Calculated properties

RPBE run on O interstitial at the coincidence-site interface between Si-terminated CoSi2(111) and N-terminated WC-type TaN(0001), one solute atom per 0.86 nm², with TaN strained -2.2% and -2.2% to fit a 7:12 surface-cell match at 10.9° rotation (remark: not checked against measurements; an idealized interface, with no sites tried inside the TaN; a lower structure may exist; the clean interface may be only metastable) finished: segregation energy from an interstitial site in bulk CoSi2 (negative if bound) (most stable site) = -1.30 eV
r²SCAN run on H in an interstitial site at the Si-terminated CoSi2(111)–Ru(0001) coincidence boundary, one solute atom per 0.86 nm², with Ru strained 2% and 2% to fit a 7:13 surface-cell match at 5.2° rotation (remark: not checked against measurements; an idealized interface, with no sites tried inside the Ru) finished: segregation energy from an interstitial site in bulk CoSi2 (negative if bound) (most stable site) = -0.90 eV
rev-vdW-DF2 run on interstitial F at the coincidence interface of Si-terminated CoSi2(111) with two sheets of graphene, 1 solute per 1.10 nm², 3:7 surface-cell coincidence, twist 10.9°, graphene strain 0.1% and 0.1% (remark: not checked against measurements; an idealized interface, with no sites tried inside the graphene) finished: segregation energy from an interstitial site in bulk CoSi2 (negative if bound) (most stable site) = -3.49 eV
r²SCAN run on interstitial B at the coincidence interface of Si-terminated CoSi2(111) with Si-terminated 3C-SiC(111), one solute atom per 1.10 nm², matched at 9:13 surface cells, rotated by 13.9°, SiC strained by 1.5% and 1.5% (remark: not checked against measurements; an idealized interface, with no sites tried inside the SiC) finished: segregation energy from an interstitial site in bulk CoSi2 (negative if bound) (most stable site) = -3.03 eV
GGA-PBEsol run on interstitial O at the Σ5 (310)[001] symmetric tilt grain boundary in fluorite CoSi2, Γ = 1/0.89 atoms/nm² (remark: not checked against measurements) finished: segregation energy from an interstitial site in bulk CoSi2 (negative if bound) (most stable site) = -1.48 eV
r²SCAN run on interstitial O at the coincidence interface of Si-terminated CoSi2(111) with bcc Ta(110), most favorable interstitial site, one solute per 1.22 nm² of interface, 5:8 coincidence of surface cells, twist angle 24.7°, in-plane strains of 0.5% and -1.5% in Ta (remark: not checked against measurements; an idealized interface, with no sites tried inside the Ta) finished: segregation energy from an interstitial site in bulk CoSi2 (negative if bound) = -2.86 eV
RPBE run on F in an interstitial site at the Si-terminated CoSi2(111)–Ti(0001) coincidence boundary, one solute atom per 0.86 nm², with Ti strained -2.2% and -2.2% to fit a 7:12 surface-cell match at 10.9° rotation (remark: not checked against measurements; an idealized interface, with no sites tried inside the Ti; the partner has distorted; the interface was relaxed in a higher electronic state) finished: segregation energy from an interstitial site in bulk CoSi2 (negative if bound) (most stable site) = -3.96 eV
r²SCAN run on interstitial O at the coincidence interface of Si-terminated CoSi2(111) with β-Si3N4(0001), one solute atom per 0.49 nm², matched at 4:1 surface cells, rotated by 0°, Si3N4 strained by -1.2% and -1.2% (remark: not checked against measurements; an idealized interface, with no sites tried inside the Si3N4) finished: segregation energy from an interstitial site in bulk CoSi2 (negative if bound) (most stable site) = -2.36 eV